Calculated properties

Mo1 N2 W1 in Cm, no. 8 by DFT-PBE -> mean distance from Mo to its 6 nearest neighbours 2.192 Å